Calculated properties

Calculations on MoI4 adsorbed on Si-terminated Mo3Si(110) precovered with 5.9 I per nm² (1.35 nm² cell) with rev-vdW-DF2 yield a q_ads (Bader) of 0.00 e, a ΔΦ (after minus before adsorption) of -0.01 eV and a highest harmonic vibrational frequency of the adsorbate of 259 1/cm.

Calculations on a kink in a ledge lying along [010] on the (100) surface plane of titanium mononitride [Fm-3m, no. 225] (unreconstructed vicinal (13 -1 3) surface, kink spacing 6.3 Å, terrace width 9.1 Å, kink short by 0.5 N atoms relative to bulk and terraces, N atom with 4 neighbours within 2.53 Å) with GGA-PBEsol yield an outward displacement from the bulk position normal to the vicinal surface of 0.02 angstrom and an average change from bulk in the lengths of bonds to neighboring atoms of -2.9 %.

With B3LYP-D4/C-PCM, we obtain for the aqueous oxidation of the Ge-Ge bond of Ge(GeH3)3-GeH3 (a cluster model of germanium) by peracetic acid with HF (3 further explicit waters, etchant at 1 mol/L, its parts already together, one-step oxidation) (remark: this method missed its lab check; B3LYP-D4 and ωB97M-V disagree, so the saddle may be misplaced; ωB97M-V's barriers for Ge and SiGe are far above those from measured etch rates) a free energy difference at 25 °C between the two points that fix the ωB97M-V barrier (upper minus lower) of 115.3 kJ/mol.

With r²SCAN, we obtain for the recoil ejection of MoF from the surface of monolayer MoS2 with F substituting for S at 1.4 per nm² (kick along the outward normal to the entire MoF group with the ligands it shares with neighbours, 5 Mo–S and 2 F–Mo surface bonds, Mo 1.58 Å beneath the top atom, cell area 1.40 nm², 0 K) a mean Mo-S bond length between it and the substrate before the kick of 2.40 angstrom, a mean F-Mo bond length between it and the substrate before the kick of 2.38 angstrom, a Mo-F bond distance internal to the group, pre-kick of 2.16 angstrom, a sum of Bader charges over the group's atoms prior to recoil of 0.52 e, a Bader charge on the kicked Mo atom before the kick of 1.21 e and an average QTAIM charge of the Mo atoms directly bonded to it before the impulse of 1.18 e.

With GGA-PBEsol, we obtain for the antipolar Pbca phase of HfO2 with Sr substituted on 6.25% of the cation sites and 3.12% of the O sites vacant for charge compensation (coherent with the (001) plane of the polar phase at 0% biaxial strain, in its own most stable orientation, one SQS supercell (Hf30Sr2O62)) (remark: not checked against measurements) a ΔE relative to the polar Pca2_1 film of -26.5 meV per formula unit.

With RPBE on rescaled r²SCAN geometries, we obtain for a suspended (100)-oriented film, 1.42 nm in thickness, of Mo3Al [Pm-3n, no. 223] (11 atomic planes, Al/Mo termination top and bottom, 300 K, I ∥ less conductive in-plane <100> axis) (remark: not checked against measurements) a width-normalised ballistic conductance for a chemical potential shift of -0.2 eV of 9.01 G₀/nm, a width-normalised ballistic conductance for a chemical potential shift of -0.1 eV of 10.1 G₀/nm, a width-normalised ballistic conductance for a chemical potential shift of +0.1 eV of 10.5 G₀/nm and a width-normalised ballistic conductance for a chemical potential shift of +0.2 eV of 11.2 G₀/nm.

With rev-vdW-DF2, we obtain for the dissociative step O2* → 2 O* on the Ir(111) slab precovered to 2.5 Me-amd nm⁻² (1.61 nm² cell, Me-amd: N,N'-dimethylacetamidinate) (remark: not checked against measurements; an adsorbed state may be short-lived) a reaction energy for separately adsorbed reactants and products of -2.14 eV.

With r²SCAN + T-matrix and Boltzmann transport, we obtain for Fe on the Al site in aluminum antimonide (charge state -1, 4 unpaired electrons, free-carrier scattering neglected) (remark: this method missed its lab check on dopants that give free carriers; the defect's scattering is probably a little low; leaves out scattering by the defect's spin or reorientation) a defect concentration for a 10% reduction in lattice thermal conductivity at 300 K of 7.9e+18 per cm³ and a defect concentration for a 50% reduction in lattice thermal conductivity at 300 K of 1.2e+20 per cm³.